DFT results

Q: What does hybrid DFT (HSE06) give for interstitial O near the interface of Al2O3 on cation-terminated In0.5Ga0.5As(001) (3.0 Å into the In0.5Ga0.5As from interface 2, the lower cation-terminated (001) face of In0.5Ga0.5As against Al2O3, bonded to 1 As + 1 Ga at charge 0, bonded to 2 Al + 1 Ga at charge -2) (remark: one site in one model; one charge is only metastable; its depth differs with its charge; this method missed its lab check)?
A: The thermodynamic charge transition level ε(0/-2) referenced to the In0.5Ga0.5As valence band maximum is 0.91 eV, the E_c − E(0/-2), In0.5Ga0.5As is -0.39 eV, the E_t − E_v (0/-2), a-Al2O3 is 2.82 eV and the conduction band minimum of amorphous Al2O3 minus the (0/-2) charge transition level is 2.62 eV.

Task: estimate the DFT (r2SCAN) result for an O atom (bonded to 4 In; 3.15 Å from the defect) at interstitial H (charge -1; as H on metal; nearest metals In at 1.9 Å, In at 1.9 Å, In at 3.1 Å, In at 3.3 Å and Zn at 3.4 Å) in amorphous In-Zn oxide (In:Zn = 5:1) (remark: not checked against measurements; a learned potential made the glass; usually not the lowest form at this charge; without the cell's charged background, about 0.2 eV higher per unit of positive charge; with the core hole its sign may differ).
Answer: initial-state O 1s core-level binding energy shift relative to the O average in the defect-free film 0.15 eV and initial-state O 1s core-level binding energy shift relative to the same atom in the defect-free structure -0.17 eV

Q: What does DFT (PBEsol) give for the band of the antisymmetric Zn-O stretch of O bonded to Hf and two Zn (one mode per cell) at the reacting site before the step O-HfCl3* + H2O → O-HfCl2(OH)* + HCl (earlier: HfCl4 binds at O-H and loses Cl as HCl) on amorphous InGaZnO4 surface with 6.9 OH groups per nm² (simulation cell of 1.2 nm²) (remark: such values missed their lab check in r2SCAN+rVV10; one small patch, and a learned potential made the glass; other bonds also changed, which the equation doesn't show)?
A: The harmonic wavenumber is 464 cm⁻¹.

Task: estimate the PBEsol on r2SCAN geometries result for iridium interstitial in amorphous GeSe2 (E_F = (E_VBM + E_CBM)/2) (remark: not checked against measurements; a learned potential made the glass; the guest binds to a flaw of the glass in some cells).
Answer: thermodynamically stable charge state 1 e